Computed values

At the PBEsol on HSE06 geometries level, interstitial Zr in monoclinic ZrO2 (P21/c) (charge +3, spin 1/2, about C1 symmetry, nucleus: Zr with 7 O at 2.01 to 2.26 Å, 2.96 Å from the atom with the most spin) (remark: hardly checked against measurements for such a metal; the orbital term is left out, and may be large; the isotropic part lacks core polarization) shows an axial ⁹¹Zr hyperfine coupling b (A∥ = a + 2b) of -1.59 MHz.

At the PBEsol level, polar orthorhombic (Pca21) ZrO2 with Ca on 3.12% of the cation sites and compensating vacancies on 1.56% of the O sites ((111) film, in-plane biaxial strain -1%, a single quasi-random Zr31CaO63 configuration) (remark: not checked against measurements) shows a lattice constant a of 5.236 Å, a lattice constant b of 5.040 Å and a lattice constant c of 5.075 Å.

According to r2SCAN on HSE06 geometries, a substitutional Y impurity at the Si site in beta-trisilicon tetranitride (charge -2, spin 1/2, about Cs symmetry, nucleus: Si with 4 N at 1.62 to 1.76 Å, 3.07 Å from the atom with the most spin, mean of 2 alike) (remark: this charge is never the stable one) has a net spin on the atom (in its Voronoi cell) of 0.013 electrons.

At the RPBE-D3//r2SCAN+rVV10 level, MgCp2 adsorbed on dried amorphous SiO2, with strained, exposed Si and 1.4 free OH per nm² (coverage 0.69 per nm², reacted: split into MgC5H5 (on O) and C5H5 (on Si), 5 Mg-C bonds opened) (remark: the same calculation in r2SCAN+rVV10 missed its lab check; one small patch, and a learned potential made the glass; the surface is metastable, as it has a lower form; other products may be lower) shows a reactive adsorption energy from the gas (negative if exothermic) of -2.38 eV.